optB88-vdW gives a thin (110)-oriented layer of BaSr2Zn (thickness: approx. 8 Å, indexing: ordered cell, substitution: La for outermost Ba) a density of states N(E) averaged over approximately EF ± 0.2 eV of 1.175 states/eV per atom.

r²SCAN+D3(BJ) gives CaNbBi2O8(100) surface (Cmmm) (10.4 Å slab) a density of states N(E) averaged over approximately EF ± 0.2 eV of 0.120 states/eV per atom.

DFT-LDA predicts that Mg5Ga2(001) surface (C2/c) (4.5 Å slab) (remark: doubtful) has a density of states N(E) averaged over approximately EF ± 0.2 eV of 0.455 states/eV per atom.

HSE predicts that Hf4CN3 (P-3m1) has a density of states N(E) averaged over approximately EF ± 0.2 eV of 0.191 states/eV per atom.

GGA-PBEsol gives Hf2Au3(110) surface (I4/mmm) (9.8 Å slab) a density of states N(E) averaged over approximately EF ± 0.2 eV of 0.621 states/eV per atom.

HSE12s gives D019 Ni3In(0001) surface (4.2 Å slab) a density of states N(E) averaged over approximately EF ± 0.2 eV of 0.328 states/eV per atom, a spin polarisation in the vicinity of the Fermi level of -10.75 % and a largest atomic spin magnetic moment of 0.998 Bohr magnetons.

DFT-LDA gives a (110) film of Rh4Pt5 (about 12 Å thick ({100} on the underlying cubic axes), with Pd for the outermost Pt) a density of states N(E) averaged over approximately EF ± 0.2 eV of 1.970 states/eV per atom.

HSE gives La3NTeSe(110) surface (P2_1/m) (11.4 Å slab) a density of states N(E) averaged over approximately EF ± 0.2 eV of 0.433 states/eV per atom.

r²SCAN predicts that SrCu2Si2(100) surface (I4/mmm) (4.1 Å slab) has a density of states N(E) averaged over approximately EF ± 0.2 eV of 0.599 states/eV per atom.

r²SCAN+rVV10 gives HfTa2Mn3(110) surface (P4/mmm) (8.6 Å slab) (remark: doubtful) a density of states N(E) averaged over approximately EF ± 0.2 eV of 0.706 states/eV per atom.

r²SCAN gives the (110) surface of FeCo2 (C2/m) (3.4 Å film) a density of states N(E) averaged over approximately EF ± 0.2 eV of 0.675 states/eV per atom, a spin polarisation in the vicinity of the Fermi level of -54.58 % and a largest atomic spin magnetic moment of 3.201 Bohr magnetons.

GGA-PBEsol predicts that Hf3Mn2Ag(110) surface (P4/mmm) (6.6 Å slab) has a density of states N(E) averaged over approximately EF ± 0.2 eV of 1.084 states/eV per atom, a spin polarisation in the vicinity of the Fermi level of -38.72 % and a largest atomic spin magnetic moment of 1.895 Bohr magnetons.

HSE predicts that RuRh2(001) surface (I4/mmm) (22.7 Å slab) has a density of states N(E) averaged over approximately EF ± 0.2 eV of 0.786 states/eV per atom.

r²SCAN+rVV10+SOC gives ZrAu2Ga(110) surface (Fm-3m) (9.3 Å slab) a density of states N(E) averaged over approximately EF ± 0.2 eV of 0.644 states/eV per atom.

GGA-PBEsol gives Ag3Zn3Al(0001) surface (P6_3/m) (11.1 Å slab) (remark: doubtful) a density of states N(E) averaged over approximately EF ± 0.2 eV of 0.239 states/eV per atom.

r²SCAN gives Pt2Sn5(10-11) surface (R-3m) (3.9 Å slab) a density of states N(E) averaged over approximately EF ± 0.2 eV of 0.515 states/eV per atom.